one Rh atom on free-standing monolayer 1T-TiS2 with one S vacancy in the upper face, where it lands from below / r2SCAN+rVV10 (remark: this method missed its lab check) / signed height from the midplane of the layer, positive above -1.60 angstrom
a-InGaZnO4 (cooling rate 270 K/ps), O atom (bonded to 2 In and 1 Ga; to 3 In and 1 Ga without the defect; 3.45 Å from the defect) at interstitial H (charge -1; as a hydroxyl; nearest metals Zn at 2.4 Å, Ga at 2.4 Å, Ga at 2.8 Å, Ga at 3.4 Å and Ga at 3.6 Å) / HSE06 on r2SCAN geometries (remark: such values missed their lab check; a learned potential made the glass; metals trap two of the electrons, and in HSE06 such forms are almost never as stable as charge +1; includes a lasting rearrangement of the glass) / ¹⁷O QCC (C_Q) 4.72 MHz
wurtzite ZnO (P63mc), C on O's site, charge -1, spin 1/2, about C1 symmetry, nucleus: Zn with 1 C at 1.95 Å and 3 O at 1.99 to 2.03 Å, 1.95 Å from the atom with the most spin / DD-PBE0 on HSE06 geometries (remark: the isotropic part lacks core polarization) / isotropic part of the zinc-67 hyperfine coupling 42.4 MHz / axial hyperfine parameter b(⁶⁷Zn) (where A∥ = a + 2b) 6.32 MHz
the gas-phase dissociative ionization e⁻ + Ru(C6H6)(C4H6) → Ru(C4H6) + C6H6⁺ + 2 e⁻, ligand: butadiene / ωB97M-V//ωB97X-D3(BJ) (remark: not checked against measurements) / reaction threshold energy from thermochemistry at 0 K 12.03 eV